Compound & Theory & Remark & Reaction energy without zero-point or thermal corrections [eV] & Gibbs free energy of reaction at 200 °C and 1 bar partial pressure of each gas [eV] & Gibbs free energy of reaction at 300 °C and 1 bar partial pressure of each gas [eV] & Gibbs free energy of reaction at 400 °C and 1 bar partial pressure of each gas [eV] \\
\hline
net reaction Ru(CH$_2$CHCHCH$_2$)(CO)$_3$(gas) + 11 N$_2$O(gas) → Ru(solid) + 7 CO$_2$(gas) + 3 H$_2$(gas) + 11 N$_2$(gas) & rev-vdW-DF2 & this method missed its lab check, putting depositions too far uphill & -26.09 & -32.82 & -34.02 & -35.24 \\
net reaction MoO$_2$Cl$_2$(gas) + 3 CH$_3$OH(gas) → Mo(solid) + 3 HCHO(gas) + 2 HCl(gas) + 2 H$_2$O(gas) & optB88-vdW//rev-vdW-DF2 & this method missed its lab check, putting depositions too far uphill & 4.18 & 1.83 & 1.43 & 1.03 \\